| Crystal | Case | Functional | Remark | Result |
|---|---|---|---|---|
| amorphous InGaZnO4 of low density (4.75 g/cm³) | In atom (bonded to 5 O; to 4 O without the defect; 2.97 Å from the defect) at an O vacancy (charge +2; the missing O was bonded to 1 In and 1 Ga; nearest metals In at 2.4 Å, Ga at 2.5 Å, In at 3.0 Å, Ga at 3.3 Å and Zn at 3.3 Å) | r2SCAN meta-GGA | not checked against measurements; a learned potential made the glass; includes a lasting rearrangement of the glass; without the cell's charged background, about 0.2 eV higher per unit of positive charge; with the core hole its sign may differ | initial-state In 1s binding-energy shift (relative to its element's mean in the defect-free film) 0.26 eV; initial-state In 1s binding-energy shift (relative to the same atom without the defect) 0.09 eV |
| SiH<sub>3</sub>Cl adsorbed on the hydrogen-terminated Si<sub>0.5</sub>Ge<sub>0.5</sub>(100) surface with a (2×1) dimer reconstruction and a single H on each dimer atom | molecularly adsorbed at 0.82 per nm² | r²SCAN+rVV10 | not checked against measurements; one random arrangement of the alloy | adsorption energy (negative if bound) -0.27 eV |